| formula | symmetry | system | theory | remark | defect formation enthalpy ΔHf [eV] |
|---|---|---|---|---|---|
| LaPSeSr | R3m | neutral La on the Sr site (La_Sr), 28-atom supercell, referenced to the pure elements | PBEsol+D3(BJ) | doubtful: it includes the strain energy of another functional's geometry | -0.31 |
| B5N3P2 | R3m | neutral N vacancy (site 3 of 3), 40-atom cell, from the pure elements | DFT-r2SCAN | doubtful | 3.46 |
| In4Mg9 | I4/m | neutral Mg monovacancy (V_Mg) (site 1 of 3), supercell of 39 atoms, under magnesium-rich conditions | DFT-HSE06 | doubtful: it includes the strain energy of another functional's geometry | 0.70 |
| AlBiO6Sr2 | P2_1/c | neutral O monovacancy (V_O) (site 2 of 3), 40-atom supercell, referenced to the pure elements | DFT-PBEsol | - | 1.96 |
| CFe3Mg | Pm-3m | neutral Fe monovacancy (V_Fe), 35-atom supercell, referenced to the pure elements | DFT-PBEsol | - | 1.33 |
| Mo3S6Te2Zr | P3m1 | neutral Mo on the Te site (Mo_Te) (site 1 of 2), 36-atom supercell, referenced to the pure elements | rev-vdW-DF2 | - | 3.62 |
| CoFe | P-6m2 | neutral Fe monovacancy (V_Fe), supercell of 36 atoms, under cobalt-rich conditions | DFT-r2SCAN | - | 1.37 |
| Zr3AlC | Cmcm | neutral C interstitial, 30-atom cell, from the pure elements | r²SCAN+SOC | doubtful: it includes the strain energy of another functional's geometry | -0.34 |
| AgPt2Y5 | I4/mcm | neutral Pt monovacancy (V_Pt), 32-atom supercell, referenced to the pure elements | DFT-HSE06 | doubtful: it includes the strain energy of another functional's geometry | 3.57 |
| PdS4Sn | C2/m | neutral Sn on the Pd site (Sn_Pd), 36-atom supercell, referenced to the pure elements | rVV10 | - | -0.46 |
| GeNi3PdSi3 | R3 | neutral Pd on the Ni site (Pd_Ni), 32-atom supercell, referenced to the pure elements | DFT-PBEsol | - | 0.12 |
| Co2CuY5 | Fmmm | neutral interstitial B atom (B_i), 32-atom supercell, referenced to the pure elements | PET-OMat-S (machine-learned potential) | - | 0.24 |
| C2Hf4InZn | P-6m2 | neutral Zn on the Hf site (Zn_Hf) (site 1 of 2), 32-atom supercell, referenced to the pure elements | DFT-r2SCAN | - | 3.36 |
| S8SnTaW2 | P3m1 | neutral Ta on the W site (Ta_W) (site 2 of 2), 36-atom supercell, referenced to the pure elements | mBEEF | doubtful: it includes the strain energy of another functional's geometry | -1.14 |
| Al2As2Ga5P5 | Cm | neutral P monovacancy (V_P) (site 4 of 5), 28-atom supercell, referenced to the pure elements | SCAN+rVV10 | doubtful: it includes the strain energy of another functional's geometry | 4.12 |
| In4Mg4Sn | I4/mmm | neutral In on the Mg site (In_Mg), 27-atom supercell, referenced to the pure elements | PET-OMat-S (machine-learned potential) | - | 0.03 |